DFT results

Within transition-state theory on rev-vdW-DF2//r2SCAN+rVV10, the reaction O-[C3H9Si]* + MoCl5 → O-MoCl4* + [C3H9Si]Cl at a full inhibitor layer of (dimethylamino)trimethylsilane (bound by SiMe3(NMe2) + H* → SiC3H9* + C2H7N; 2.5 per nm²) on SiO2(101) (α-cristobalite, 4.9 single SiOH/nm²) (surface cell area 1.63 nm², p = 10 Pa) (remark: not checked against measurements; a higher saddle may lie on the way; with estimated vibrations) is found to have a log10 of the rate constant of the reaction from the adsorbed state in s⁻¹ (400 °C) of -12.5. The reaction O-H* + Ru(tmm)(CO)3 → O-Ru(CO)3(tmm·H)* (Ru(tmm)(CO)3 = tricarbonyl(trimethylenemethane)ruthenium) on hydroxylated m-HfO2(-111) (2.3 terminal OH/nm², 2.3 bridging OH/nm²) (surface cell area 1.31 nm², p = 10 Pa) was studied in transition-state theory on optB88-vdW//r2SCAN+rVV10 (remark: r2SCAN+rVV10 missed its lab check on sticking probabilities; a lower path may exist; the adsorbed and transition states count from slightly different forms of the surface; the reference surface relaxed to a lower form; the surface rearranged as it relaxed; with estimated vibrations), where its log10 of the rate constant of the reaction from the adsorbed state in s⁻¹ (250 °C) equals 0.3. Within transition-state theory on optB88-vdW//r2SCAN+rVV10, the reaction [C8H17S]* + Ru(tmm)(CO)3 → [C8H17S]Ru(tmm)(CO)2* + CO (Ru(tmm)(CO)3 = tricarbonyl(trimethylenemethane)ruthenium) at a full inhibitor layer of 1-octanethiol (bound by OctSH → C8H17S* + ½ H2; 6.1 per nm²) on Cu (111), bare (surface cell area 1.48 nm², p = 10 Pa) (remark: not checked against measurements; from a constrained structure, not a true saddle; with estimated vibrations) is found to have a log10 of the rate constant of the reaction from the adsorbed state in s⁻¹ (250 °C) of -78.0. The reaction [C4H11Si]* + Ru(tmm)(CO)3 → [C4H11Si]Ru(tmm)(CO)2* + CO (Ru(tmm)(CO)3 = tricarbonyl(trimethylenemethane)ruthenium) at a full inhibitor layer of butylsilane (bound by SiH3(nBu) → SiC4H11* + ½ H2; 5.6 per nm²) on bare TiN(100) (1.78 nm² cell, gas at 10 Pa) was studied in transition-state theory on optB88-vdW//r2SCAN+rVV10 (remark: not checked against measurements; from a constrained structure, not a true saddle; its electronic state is in doubt; other bonds change too; with estimated vibrations), where its log10 of the rate constant of the reaction from the adsorbed state in s⁻¹ (250 °C) equals -54.1. The reaction AlCl3 → AlCl2* + Cl* at a full inhibitor layer of aniline (bound by aniline → C6H6N* + ½ H2; 2.7 per nm²) on W (110), bare (surface cell area 1.48 nm², p = 10 Pa) was studied in transition-state theory on rev-vdW-DF2//r2SCAN+rVV10 (remark: not checked against measurements; the inhibitors move aside, over an unknown barrier; with estimated vibrations), where its log10 of the rate constant of the reaction from the adsorbed state in s⁻¹ (250 °C) equals 4.6. The reaction Hf(NMe2)4 → Hf(NMe2)3* + NMe2* (Hf(NMe2)4 = tetrakis(dimethylamido)hafnium) at a full inhibitor layer of pentanenitrile (bound by BuCN → C5H8N* + ½ H2; 2.5 per nm²) on Ru (0001), bare (surface cell area 1.57 nm², p = 10 Pa) was studied in transition-state theory on rev-vdW-DF2//r2SCAN+rVV10 (remark: not checked against measurements; an unconfirmed saddle; the inhibitors move aside, over an unknown barrier; with estimated vibrations), where its log10 of the rate constant of the reaction from the adsorbed state in s⁻¹ (250 °C) equals -5.0.